First-principles data

Compound  Case  Functional  Remark  Result
C atom adsorbed on Ru(0001) at a CO precoverage of 5.9 nm⁻²  slab cell with a surface area of 1.02 nm²  optB88-vdW//rev-vdW-DF2  the same calculation in rev-vdW-DF2 missed its lab check on clean surfaces  formation energy referenced to gas-phase CH4 and H2 1.30 eV; change in E_ads with respect to the pristine surface (positive = less strongly bound) 0.15 eV
MoO((CH3)3CN) on Mo(111)  -  optB88-vdW//rev-vdW-DF2  the same calculation in rev-vdW-DF2 missed its lab check  ΔEf (vs. Mo(s), CH4(g), NH3(g), H2O(g), H2(g)) -0.79 eV
MoNF4 adsorbed on the Mo/N-terminated (001) surface of β-Mo2N  -  r2SCAN+rVV10//rev-vdW-DF2  the same calculation in rev-vdW-DF2 missed its lab check  formation energy taking Mo(s), HF(g), NH3(g) and H2(g) as the reference states -5.74 eV
amorphous Ga2O3 containing one interstitial H2 molecule  averaged over sites bordering voids, Fermi level at the bottom of the conduction band, H2 gas as reference  HISS  a learned potential made the glass; not checked against measurements  energy of formation at charge 0 with H2 remaining intact 0.17 eV
peroxide defect (q = +2) formed by hole self-trapping in amorphous Ga-Zn oxide with Ga:Zn = 5:1  on atoms within a few Å of an O site at the top of the valence band, originally bonded to Ga at 1.90 Å, Ga at 1.90 Å, Zn at 2.07 Å, Ga at 2.29 Å, Fermi level at the conduction band minimum, against the perfect film  HSE06  a learned potential made the glass; not checked against measurements, and a related check on crystals missed; one site in one model  E^f (q = +2) 4.90 eV
interstitial-type H defect near the boundary of non-crystalline HfO2 on non-crystalline In3GaZn2O8  0.1 Å from interface 2 on the amorphous HfO2 side, bonded to 1 O when charged +1 and to 1 Hf + 1 In when charged -1, EF at the valence-band top of amorphous In3GaZn2O8, relative to molecular H2  HISS  one site in one model; its depth differs with its charge; not checked against measurements  defect formation energy E_f for q = -1 4.32 eV
SiHI adsorbed on Si-terminated ZrSi2(021) (axes c < a < b)  -  optB88-vdW//rev-vdW-DF2  the same calculation in rev-vdW-DF2 missed its lab check  ΔEf (vs. SiH4(g), HI(g), H2(g)) -1.66 eV
interstitial O in amorphous In-Zn oxide (In:Zn = 1:5)  at a site where it rests at charge 0 as a peroxide ion, with O bonded to In at 2.19 Å, Zn at 2.32 Å, and O bonded to Zn at 1.99 Å, Zn at 2.02 Å, In at 2.34 Å, Fermi level at the conduction band minimum, against ½O2  DD-PBE0  a learned potential made the glass; not checked against measurements, and a related check on crystals missed; a single hole may be bound too weakly; one site in one model  E^f (q = -1) -0.52 eV
Co/Si-terminated CoSi(100) with adsorbed CHCHCHCHCH  -  r2SCAN+rVV10//rev-vdW-DF2  the same calculation in rev-vdW-DF2 missed its lab check; the slab's lower magnetic state isn't used  formation energy referenced to gas-phase CH4 and H2 5.57 eV
atomic Al adsorbed on Al/Ni-terminated NiAl(110) precovered with 3.2 I per nm²  slab cell with a surface area of 0.94 nm²  optB88-vdW//rev-vdW-DF2  the same calculation in rev-vdW-DF2 missed its lab check on clean surfaces  formation energy referenced to solid Al 0.05 eV; change in E_ads with respect to the pristine surface (positive = less strongly bound) -0.07 eV
C2 adsorbed on the Si-precovered (13.0 nm⁻²), Ni/Si-terminated (111) surface of NiSi  slab cell with a surface area of 1.16 nm²  r2SCAN+rVV10//rev-vdW-DF2  the same calculation in rev-vdW-DF2 missed its lab check on clean surfaces; the surface itself rearranges  formation energy referenced to gas-phase CH4 and H2 4.61 eV; change in E_ads with respect to the pristine surface (positive = less strongly bound) 0.82 eV
substitutional F at the O site in a-InGaZnO with In:Ga:Zn = 5:1:3  O site with d(O–Ga) = 1.92 Å, d(O–Zn) = 2.14 Å and d(O–In) = 2.26, 2.28 Å in the defect-free cell, εF at CBM, μ = ½E(F2) and ½E(O2)  HSE06  a learned potential made the glass; not checked against measurements; one site in one model  E^f (q = +1) -0.71 eV; E^f (q = -1) 0.79 eV
SiCl3 adsorbed on the (010) surface of ScSi with mixed Sc/Si termination (lattice parameters c < a < b)  -  RPBE//rev-vdW-DF2  the same calculation in rev-vdW-DF2 missed its lab check; the program warned about an electronic state; some starts fell apart, so it may be short-lived  ΔEf (vs. HCl(g), SiH4(g), H2(g)) -3.55 eV
CCCH2CHO/W(110) adsorption system  -  optB88-vdW//rev-vdW-DF2  the same calculation in rev-vdW-DF2 missed its lab check  ΔEf (vs. CH4(g), H2O(g), H2(g)) 2.32 eV
O vacancy in the vicinity of the a-In2O3/a-HfO2 interface  4.2 Å into a-In2O3 from interface 2, 4 In neighbors, EF = E_VBM(a-In2O3), O2 molecule reference  HISS  one site in one model; not converged with the cell's size; not checked against measurements  defect formation energy E_f for q = 0 3.54 eV
atomic Si adsorbed on Rh(211)  -  RPBE//rev-vdW-DF2  the same calculation in rev-vdW-DF2 missed its lab check  formation energy referenced to gas-phase SiH4 and H2 -2.06 eV
hydrogen interstitial defect in amorphous In-Ga-Zn oxide of metal composition In:Ga:Zn = 10:1:1  mean over 6 sites with 2 In around the hydroxyl's O, Fermi level at the conduction band minimum, against ½H2  HSE06  a learned potential made the glass; not checked against measurements  E^f (q = +1) -1.40 eV
CH3C(CH)OH/Ni(111) adsorption system  -  rev-vdW-DF2  this method missed its lab check  ΔEf (vs. CH4(g), H2O(g), H2(g)) 2.60 eV
substitutional F at the O site in a-InGaZnO with In:Ga:Zn = 2:3:1  at an O site with original Ga–O bonds of 1.94 and 2.06 Å and In–O bonds of 2.23 and 2.37 Å, EF at the CBM, referenced to ½F2 and ½O2  HISS  a learned potential made the glass; not checked against measurements; one site in one model  E^f (q = +1) -0.59 eV; E^f (q = -1) 0.70 eV
CCCC(CF2)O adsorbed on Al-terminated theta-CuAl2(001)  -  rev-vdW-DF2  this method missed its lab check  reaction energy of formation from gaseous CH4, H2O, HF and H2 8.14 eV
low-density a-InGaZnO4 (5.53 g/cm³) with interstitial O  at a site where it rests at charge 0 as a peroxide ion, with O bonded to Zn at 2.00 Å, In at 2.12 Å, Zn at 2.35 Å, In at 2.64 Å, and O bonded to In at 2.09 Å, Fermi level at the conduction band minimum, against ½O2  HSE06 (relaxed in HSE06)  a learned potential made the glass; not checked against measurements, and a related check on crystals missed; one site in one model  E^f (q = 0) 1.05 eV; E^f (q = -2) -2.02 eV
CH3CH2CH2C adsorbed on Al/Ir-terminated IrAl(110)  -  RPBE//rev-vdW-DF2  the same calculation in rev-vdW-DF2 missed its lab check  formation energy referenced to gas-phase CH4 and H2 3.86 eV
AlH2/Ir(111) adsorption system  -  rev-vdW-DF2  this method missed its lab check; a bond is so stretched that an adsorbate may be little more than its pieces  formation energy with respect to solid Al and gas-phase H2 -2.32 eV
interstitial N2 in amorphous In-Ga-O (In:Ga = 1:1)  at a site beside a void where it rests at charge 0 as an N2 molecule, with N bonded to In at 2.60 Å, and N bonded to Ga at 2.28 Å, Fermi level at the conduction band minimum, against N2 gas  r²SCAN  a learned potential made the glass; not checked against measurements; without dispersion; one site in one model  E^f (q = 0) 0.49 eV
substitutional N at the O site in a-InGaZnO with In:Ga:Zn = 2:1:1  at an O site with original Zn–O bonds of 1.92 and 2.02 Å and In–O bonds of 2.09 and 2.15 Å, EF at the CBM, referenced to ½N2 and ½O2  HISS  a learned potential made the glass; not checked against measurements, and a related check on crystals missed; one site in one model  E^f (q = +1) 6.07 eV; E^f (q = -1) 3.45 eV
SiN/δ-Ni2Si(100) (Ni-terminated, axes b < a < c)  -  RPBE//rev-vdW-DF2  the same calculation in rev-vdW-DF2 missed its lab check  ΔEf (vs. NH3(g), SiH4(g), H2(g)) 0.62 eV
atomic H adsorbed on Ru/Si-terminated CsCl-type RuSi(110) precovered with 1.2 dmbd per nm²  1.7 nm² cell, dmbd: 2,3-dimethylbutadiene  rev-vdW-DF2  this method missed its lab check on clean surfaces  formation energy w.r.t. H2 gas -0.31 eV
Ti(CH2)Cl3 adsorbed on Si-terminated C49-TiSi2(021) (axes a < c < b)  -  optB88-vdW//rev-vdW-DF2  the same calculation in rev-vdW-DF2 missed its lab check  formation energy taking Ti(s), CH4(g), HCl(g) and H2(g) as the reference states -4.42 eV
AlHF adsorbed on Al-terminated Al3Ti(110)  -  r2SCAN+rVV10//rev-vdW-DF2  the same calculation in rev-vdW-DF2 missed its lab check  formation energy with respect to solid Al and gas-phase HF -2.21 eV
CH2C(CH2)NCHC adsorbed on the Si-terminated NiSi2(111) surface  -  RPBE//rev-vdW-DF2  the same calculation in rev-vdW-DF2 missed its lab check  ΔEf (vs. CH4(g), NH3(g), H2(g)) 7.97 eV
O interstitial in an amorphous Ga-Zn mixed oxide (Ga:Zn = 2:1 by moles of metal)  at a site where it rests at charge 0 as a peroxide ion, with O bonded to Ga at 1.89 Å, Ga at 2.00 Å, Zn at 2.45 Å, and O bonded to Zn at 1.97 Å, Ga at 2.07 Å, Fermi level at the conduction band minimum, against ½O2  HISS  a learned potential made the glass; not checked against measurements, and a related check on crystals missed; one site in one model  E^f (q = 0) 1.07 eV; E^f (q = -2) -2.55 eV
O interstitial in an amorphous In-Ga mixed oxide (In:Ga = 3:1 by moles of metal)  peroxide dumbbell when relaxed at charge 0, O–In bonds of 2.23/2.24 Å at one end and 2.07/2.17 Å at the other, εF at CBM, vs. ½O2  HSE06  a learned potential made the glass; not checked against measurements, and a related check on crystals missed; one site in one model  E^f (q = 0) 0.84 eV; E^f (q = -2) -0.49 eV